Compound & Space group & Functional & E_hull [meV atom⁻¹] & Cohesive energy [eV per atom] & ρ [g cm⁻³] & SOC-corrected formation energy [eV per atom] \\
\hline
orthorhombic Rb2MgTe2 (rubidium magnesium telluride) & Ibam, No. 72 & r²SCAN+rVV10 & 0.0 & 2.94 & 3.73 & -1.239 \\